Formula; Case; Functional; Remark; ΔE_seg vs. mid-slab site (< 0 if segregation is favored) [eV per Al]
unsupported (001) nanosheet comprising 6 cationic layers of orthorhombic Pca21-HfO₂; P along [001], 1×2 supercell, 2 each of OH⁻ on the (+) polar surface and H⁺ on the (−) polar surface, Hf-site doping with 2 Al plus 1 O vacancy per 52 Å² supercell, Al in cation layer 1 counted from the (−) surface; LDA on r²SCAN+rVV10 geometries; "the same calculation in r2SCAN+rVV10 missed its lab check; the doped film is only metastable with the dopants in the middle"; -1.093
unsupported (100) nanosheet comprising 6 cationic layers of orthorhombic Pca21-ZrO₂; polar axis c, 1×2 cell, bare, doped with 1 Al for Zr and 1 interstitial H per 51 Å² cell, dopants in the second cation layer; r²SCAN+rVV10; "this method missed its lab check; the doped film is only metastable; the doped film is only metastable with the dopants in the middle"; -0.308